First-principles data

compound; symmetry; case; functional; remark; result; measured
ordered Zr0.5Ti0.5O2; P-42_1m, no. 113; -; HSE06; doubtful: it includes the strain energy of another functional's geometry; formation enthalpy -3.40 eV atom⁻¹; ZrTiO4 (Pbcn): formation enthalpy -2024.1 kJ/mol (298 K)
Mo3Ir; Pm-3n, no. 223; Mo-site Au, 1 in 24; r²SCAN+SOC; doubtful: it includes the strain energy of another functional's geometry; substitution energy 0.98 eV; -
CoAl; P213; (001) surface, 4.5 Å film; LDA; doubtful: it includes the strain energy of another functional's geometry; E_surf 2.28 J m⁻²; -
RuPtP; F-43m; -; sX-LDA; -; calculated band gap 0.00 eV; -
CaCuSn; P4/nmm; -; vdW-DF3-opt2; -; DOS near E_F (about ±0.4 eV) 0.489 states/eV per atom; -
Zn4Al3; P6_3/m, no. 176; (0001) surface, 11.5 Å film; HSE06; doubtful: it includes the strain energy of another functional's geometry; E_surf 0.55 J m⁻²; -
Ca2RhZn3; R-3m, no. 166; neutral Zn monovacancy, 24-atom cell, from the pure elements; PBEsol; -; defect formation enthalpy ΔH_f 1.33 eV; -
beta-tungsten monoboride; Cmcm, no. 63; W-site Mo, 1 in 14; BLYP; doubtful: it includes the strain energy of another functional's geometry; substitution energy -0.35 eV; -
Y4ScSiTe5; C2/m; -; rev-vdW-DF2; doubtful: it includes the strain energy of another functional's geometry; formation enthalpy -1.40 eV atom⁻¹; -
Ti3NbMn4; Pmmm, no. 47; -; PET-OMat-S (machine-learned potential); -; "Hill-averaged shear modulus G_H 63.54 GPa; Young's modulus (Voigt–Reuss–Hill average) 169.7 GPa; Poisson's ratio ν_H in the Hill approximation 0.336"; -
ordered Zr0.5Ti0.5S2; C2/m, no. 12; S-site Se (next to 2 Ti and 1 Zr), 1 in 24; r²SCAN+D3(BJ); -; "cell length a 13.10 Å; unit-cell parameter b 3.550 Å; c-axis lattice parameter 6.149 Å; average nearest-neighbor distance at the 3-coordinate dopant site 2.611 Å; lattice volume change on a per-atom basis 0.557 %"; -
NbVB; I4/mmm; -; r²SCAN; -; "cell length a 3.319 Å; c-axis lattice parameter 13.12 Å; density 7.108 g/cm^3; average nearest-neighbor distance ⟨d_NN⟩ 2.386 Å; shortest interatomic contact 2.347 Å"; -
TaCu2Al; P4/mmm, no. 123; (110) surface, 6.1 Å film; TM; -; calculated band gap 0.00 eV; -
ScZrTi2P2; I4mm, no. 107; (100) surface, 3.7 Å film; PBEsol; -; DOS near E_F (about ±0.2 eV) 1.627 states/eV per atom; -
barium cadmium pyrophosphate (BaCdP2O7); P-1, no. 2; neutral P monovacancy (site 1 of 2), 44-atom cell; LDA; -; "cell spin magnetic moment 1 Bohr magnetons; maximum spin magnetic moment on a single atom 0.411 Bohr magnetons"; -
SbBO3; P-1, no. 2; nanosheet, 2 layers; HSE03; -; IP 6.45 eV; -